Simulation summary

reconstructed bare monoclinic HfO<sub>2</sub>(001) with O then replaced by 2 Cl at 0.9 per nm², recoil ejection of Cl from the surface, 6.837 eV Cl recoil perpendicular to and away from the surface, outermost site, 1 Cl–Hf surface bond, cell area 1.06 nm², 0 K, one run / r2SCAN molecular dynamics (remark: the fragment may still share charge with the slab where its flight was stopped) / net potential-energy increase ΔE<sub>p</sub> after 8.82 fs: 0.74 eV / net potential-energy increase ΔE<sub>p</sub> after 18.62 fs: 1.92 eV / net potential-energy increase ΔE<sub>p</sub> after 27.73 fs: 2.80 eV / net potential-energy increase ΔE<sub>p</sub> after 39.95 fs: 3.61 eV / net potential-energy increase ΔE<sub>p</sub> after 53.72 fs: 4.23 eV / net potential-energy increase ΔE<sub>p</sub> after 69.08 fs: 4.70 eV